r²SCAN+rVV10 predicts that H6Si2C2O3 (C2) has a ρ$_{calc}$ of 1.56 g/cm3, a formation energy with respect to competing phases of 27 meV/atom and a cohesive energy (E$_{coh}$) of 4.87 eV atom⁻¹. r²SCAN+rVV10 gives Ba$_{3}$Ir$_{2}$O$_{9}$ (R$\bar{3}$c) a K$_{0}$ of 87 GPa. revTPSS predicts that Al$_{8}$Au$_{3}$Ga (Pm$\bar{3}$m) has a total magnetic moment per atom of 0.0 μB per atom. r2SCAN meta-GGA predicts that the (321) surface of LiTa3Os4 (Im-3m) has a surface energy γ of 3.2 J m-2. r²SCAN+rVV10 predicts that BaSiP2 (I-42d) has an average volume per atom of 24 A^3/atom. r2SCAN meta-GGA gives O$_{6}$Pt$_{3}$Sr (Cmmm) a ρ$_{calc}$ of 10.33 g/cm3, a formation energy with respect to competing phases of 27 meV/atom and a cohesive energy (E$_{coh}$) of 4.76 eV atom⁻¹. revTPSS gives a H interstitial defect in CrSi2-type Ge$_{2}$Nb a H-induced change in net cell magnetic moment (one atom added) of 0.00 μB. r2SCAN meta-GGA gives Mg$_{2}$N$_{5}$Zr$_{3}$(40$\bar{3}$) surface (C2/m) a work function φ of 2.4 eV. r2SCAN meta-GGA gives N$_{2}$ScZr(110) surface (P4/mmm) a surface energy γ of 1.5 J m-2. DFT (PBEsol) predicts that Rh2In3 (P-3m1) has a shear modulus of 47 GPa and a Young's modulus of elasticity of 127 GPa. r²SCAN+rVV10 predicts that AsO$_{8}$Tl$_{2}$V (I$\bar{4}$m2) has a calculated band gap of 1.5 eV. DFT (PBEsol) gives LiCu3 (P63/mmc) a K$_{0}$ of 111 GPa. r²SCAN+rVV10 gives the (0001) surface of CaYSi2Te6 (P312) a surface energy γ of 0.1 J m-2. r2SCAN meta-GGA gives Ni4Ga4Sn (P4/nmm) a ρ$_{calc}$ of 8.64 g/cm3, a formation energy with respect to competing phases of 77 meV/atom, a cohesive energy (E$_{coh}$) of 3.99 eV atom⁻¹ and a total DOS at the Fermi energy of 0.38 per eV per atom. r²SCAN+rVV10 predicts that OsSSi (P2$_{1}$/c) has an average volume per atom of 15 A^3/atom. r2SCAN meta-GGA gives O$_{48}$SSi$_{22}$Tc (C2) a heat of formation of -2.8 eV atom⁻¹. r²SCAN+rVV10 predicts that AsMo$_{2}$NaO$_{12}$V$_{2}$ (P$\bar{1}$) has a K$_{0}$ of 31 GPa. r2SCAN meta-GGA gives K$_{2}$MoO$_{7}$S (Cc) a ρ$_{calc}$ of 2.93 g/cm3, a formation energy with respect to competing phases of 32 meV/atom and a cohesive energy (E$_{coh}$) of 4.77 eV atom⁻¹. r²SCAN with the RPA's correction gives B2 PdBe (Pm-3m) an average E$_{f}$ of a set of vacancies after RPA correction of 0.93 eV. r2SCAN meta-GGA gives Al$_{2}$IrNi$_{6}$Zn$_{3}$ (P1) a heat of formation of -0.4 eV atom⁻¹. r²SCAN+rVV10 predicts that SbScZnZr$_{5}$ (C2) (remark: the magnetic order is undecided) has a total magnetic moment per atom of 0.2 μB per atom. r2SCAN meta-GGA predicts that a neutral S vacancy defect in As$_{2}$HgNa$_{2}$Ra$_{3}$S$_{2}$ (P$\bar{3}$m1) (under sulfur-rich conditions) has a formation energy E$_{f}$ of 4.8 eV. r2SCAN meta-GGA predicts that Cu2NiAlS4 (P-42m) has a heat of formation of -0.7 eV atom⁻¹. r²SCAN+rVV10 gives CCl$_{2}$NSc$_{3}$ (R3m) a sliding energy barrier of 1.00 meV/Å^2.